Calculated properties

Calculations on Pd on Si's site in alpha-quartz SiO2 in P3221 with DFT (r2SCAN) yield a displacement of the Pd atom from the lattice site (charge -4) of 1.28 Å.